Task: estimate the r2SCAN+rVV10 result for gallium(III) sulfide in #166.
Answer: distance to the next valence band 0.06 eV

Task: estimate the DFT (r2SCAN) result for gallium in #63.
Answer: interband ε2 (0.5 eV) 20, interband ε2 (0.75 eV) 33, interband ε2 (1 eV) 55, interband ε2 (1.25 eV) 41, interband ε2 (1.5 eV) 40 and interband ε2 (2 eV) 43